[the relaxation of a second structure type (r2SCAN+rVV10)] rock-salt MgSe (Fm-3m): DFT-calculated energy gap of the sphalerite-type polymorph = 3.31 eV